According to transition-state theory on r2SCAN+rVV10, the reaction Mo(CO)6 → MoC6O6(NH2)* (in which the surface's Si-N bond parts, with what it took from the surface in brackets) at a full inhibitor layer of trichloro(propyl)silane (bound by Si(nPr)Cl3 + H* → SiC3H7Cl2* + HCl; 2.6 per nm²), less one molecule per cell, on amorphous Si3N4 with 4.3 NH2 and 4.3 NH per nm² (1.16 nm² cell, gas at 10 Pa) (remark: not checked against measurements; from a constrained structure, not a true saddle; its edge-sharing tetrahedra may be unusually reactive; one patch of a glass that a learned potential made; the slab has a lower form; with estimated vibrations) has a log₁₀ of the Arrhenius prefactor for the surface reaction starting from the adsorbed state, in s⁻¹, at 250 °C of 12.2 and a decadic logarithm of the rate coefficient in s⁻¹ for reaction out of the adsorbed state at 250 °C of -7.8.

According to transition-state theory on r2SCAN+rVV10, the reaction [C2H5S]* + Hf(NMe2)4 → NMe2* + [C2H5S]Hf(NMe2)3 (Hf(NMe2)4 = tetrakis(dimethylamido)hafnium) at a full inhibitor layer of diethyl sulfide (bound by Et2S → C2H5S* + C2H5*; 2.7 per nm²), less one molecule per cell, on W(110) (clean surface) (1.48 nm² cell, gas at 10 Pa) (remark: not checked against measurements; from a constrained structure, not a true saddle; the products lie above the transition state; with estimated vibrations) has a log₁₀ of the Arrhenius prefactor for the surface reaction starting from the adsorbed state, in s⁻¹, at 250 °C of 8.5 and a decadic logarithm of the rate coefficient in s⁻¹ for reaction out of the adsorbed state at 250 °C of -3.4.

According to transition-state theory on r2SCAN+rVV10, the reaction Ru(cymene)(chd) → Ru(cymene)* + chd* (Ru(cymene)(chd) = (1,3-cyclohexadiene)(p-cymene)ruthenium) at a full inhibitor layer of acetylacetone (enol) (bound by Hacac → C5H7O2* + ½ H2; 2.5 per nm²) on Ru(0001) (clean surface) (1.57 nm² cell, gas at 10 Pa) (remark: not checked against measurements; from a constrained structure, not a true saddle; its electronic state is in doubt; the inhibitors move aside, over an unknown barrier; with estimated vibrations) has a log₁₀ of the Arrhenius prefactor for the surface reaction starting from the adsorbed state, in s⁻¹, at 250 °C of 12.3 and a decadic logarithm of the rate coefficient in s⁻¹ for reaction out of the adsorbed state at 250 °C of -21.9.

According to transition-state theory on r2SCAN+rVV10, the reaction [C2H3O2]* + Ru(chd)(CO)3 → [C2H3O2]Ru(chd)(CO)2* + CO (Ru(chd)(CO)3 = tricarbonyl(1,3-cyclohexadiene)ruthenium) at a full inhibitor layer of acetic acid (bound by AcOH + OH* → C2H3O2* + H2O; 0.7 per nm²) on methylated amorphous SiO2 with 2.8 Si-CH3/nm² and 1.4 OH/nm² (model of SiOCH) (1.45 nm² cell, gas at 10 Pa) (remark: not checked against measurements; an unconfirmed saddle; one patch of a glass that a learned potential made; the slab may have a lower form; with estimated vibrations) has a log₁₀ of the Arrhenius prefactor for the surface reaction starting from the adsorbed state, in s⁻¹, at 250 °C of 13.7 and a decadic logarithm of the rate coefficient in s⁻¹ for reaction out of the adsorbed state at 250 °C of -4.9.